First-principles data

Calculations on In2Ga3AlAs6 in P1 ((001) biaxial strain, ε = -1.2%) with r2SCAN meta-GGA yield a longest distance from Ga to its first shell of neighbours of 2.478 Å and a strain normal to the (001) plane of 0.522 %.
Calculations on Ga3As2Sb in Cm (-1.6% [001] uniaxial strain) with DFT (PBE) yield a longest distance from Ga to its first shell of neighbours of 2.645 Å and a mean transverse strain of 0.391 %.
With DFT (PBEsol), we obtain for InGaO3 in Cm (+2% [010] uniaxial strain) a longest distance from Ga to its first shell of neighbours of 2.106 Å and a mean transverse strain of -0.526 %.
With DFT (PBEsol), we obtain for InGa2P3 in Imm2 ((001) biaxial strain, ε = -1%) a longest distance from Ga to its first shell of neighbours of 2.365 Å and a strain normal to the (001) plane of 0.954 %.
Calculations on Ga4Al4N5P3 in Pm (-2.25% [001] uniaxial strain) with DFT (PBE) yield a longest distance from Ga to its first shell of neighbours of 2.289 Å and a mean transverse strain of 0.677 %.
Calculations on ordered In0.5Ga0.5Te in I222 ((010) biaxial strain, ε = +1%) with DFT (PBE) yield a longest distance from Ga to its first shell of neighbours of 3.690 Å and a strain normal to the (010) plane of -0.830 %.
With r2SCAN meta-GGA, we obtain for InGa2AlSb4 in Pmm2 (at 2 GPa) a longest distance from Ga to its first shell of neighbours of 2.645 Å and a change in volume of -3.524 %.
Calculations on ordered GaP0.5As0.5 in Cm (-0.8% [001] uniaxial strain) with DFT (PBEsol) yield a longest distance from Ga to its first shell of neighbours of 2.447 Å and a mean transverse strain of 0.219 %.
With DFT (PBEsol), we obtain for InGa2P2As in Imm2 (-1.2% [100] uniaxial strain) a longest distance from Ga to its first shell of neighbours of 2.438 Å and a mean transverse strain of 0.291 %.
With DFT (PBE), we obtain for InGaS3 in C2/m ((100) biaxial strain, ε = +1%) a longest distance from Ga to its first shell of neighbours of 2.359 Å and a strain normal to the (100) plane of -1.679 %.
With DFT (PBEsol), we obtain for Ga4Al2P5As in Pmm2 (at a pressure of 1 GPa) a longest distance from Ga to its first shell of neighbours of 2.415 Å and a change in volume of -1.162 %.
With r2SCAN meta-GGA, we obtain for ordered In0.4Ga0.6Sb in Imm2 (-1.2% [100] uniaxial strain) a longest distance from Ga to its first shell of neighbours of 2.683 Å and a mean transverse strain of 0.289 %.